[r²SCAN+rVV10] α-cristobalite SiO2(101) with 4.9 single silanols per nm², band of the O-H stretch of weakly hydrogen-bonded OH bonded to Hf and Si (one mode per cell) at the reacting site after the step O-HfCl3* + H2S → O-HfCl2(SH)* + HCl (earlier: HfCl4 binds at O-H and loses Cl as HCl), 1.6 nm² cell (remark: not checked against measurements; the product may have lower forms): IR band intensity per simulation cell (electric field along the surface normal) = 0.1 km/mol
[rev-vdW-DF2] Si(100)-2×1 saturated with one OH and one H per dimer (OH groups aligned on one side of the row), band of the symmetric C-H stretch of CH3 bonded to N (3 modes per cell) at the reacting site after the step O-H* + Hf(NEtMe)4 → O-Hf(NEtMe)3* + HNEtMe, simulation cell of 1.2 nm² (remark: not checked against measurements; the product may have lower forms): IR band intensity per simulation cell (electric field along the surface normal) = 96 km/mol
[DFT (PBEsol)] β-Si3N4(0001) functionalized with NH2 at 6.0/nm² and NH at 6.0/nm², band of the antisymmetric N-H stretch of weakly hydrogen-bonded NH2 bonded to Si (7 modes per cell) at the reacting site before the step N-H* + MoCl5 → N-MoCl4* + HCl, simulation cell of 1.5 nm² (remark: not checked against measurements): IR band intensity per simulation cell (electric field along the surface normal) = 53 km/mol